First-principles data

Task: estimate the r2SCAN + one-dimensional multiphonon theory with HSE06 coupling result for a F–Si defect pair (F_i–Si_C) in 4H-SiC (cubic-like C lattice site (k), N↑ − N↓ = 1 at charge +2 and 0 at charge +1 (moments in μB), local-minimum but not lowest-energy structure at charge +1) (remark: one charge is never the lowest (negative U); the carrier changes its orbital on the way; one charge would lose its carrier to a band; such values missed their lab check badly, and real capture can be far faster).
Answer: hole capture cross-section σp at 300 K via direct multiphonon emission, defect charge q = +1 before capture 2.9e-20 cm²

Task: estimate the HSE06 + one-dimensional multiphonon theory result for a vacancy–vacancy defect pair (Vac_O–Vac_O) in quartz (SiO2) (P3221) (total spin moment of 1 μB in the +1 charge state and 0 μB in the 0 charge state, with a metastable structure in the 0 charge state) (remark: one charge is never the lowest (negative U); other routes probably dominate; depends on where the coupling is taken; such values missed their lab check badly, and real capture can be far faster).
Answer: electron-capture cross section of the +1 charge state at 300 K, direct multiphonon process 2.6e-19 cm², electron-capture cross section of the +1 charge state at 150 K, direct multiphonon process 2.2e-19 cm², electron-capture cross section of the +1 charge state at 450 K, direct multiphonon process 4.4e-19 cm², direct multiphonon electron capture coefficient at 300 K for the defect in charge state +1 4.3e-12 cm³/s and Eσ for electron capture near 300 K, initial charge state q = +1 0.02 eV

Task: estimate the r2SCAN + one-dimensional multiphonon theory with HSE06 coupling result for a C interstitial in baddeleyite (ZrO2) (total spin moment of 1 μB in the +3 charge state and 0 μB in the +2 charge state, with a metastable structure in the +3 charge state) (remark: one charge is never the lowest (negative U); other routes probably dominate; such values missed their lab check badly, and real capture can be far faster).
Answer: electron-capture cross section of the +3 charge state at 300 K, direct multiphonon process 1.7e-23 cm²

Task: estimate the r2SCAN + one-dimensional multiphonon theory with HSE06 coupling result for S on As's site next to a vacancy of Ga in zinc-blende GaAs (F-43m) (net spin 1 μB at charge -1 and 0 μB at charge -2) (remark: from an extrapolated curve; other routes probably dominate; such values missed their lab check badly, and real capture can be far faster).
Answer: hole capture cross-section σp at 300 K via direct multiphonon emission, defect charge q = -2 before capture 5e-16 cm²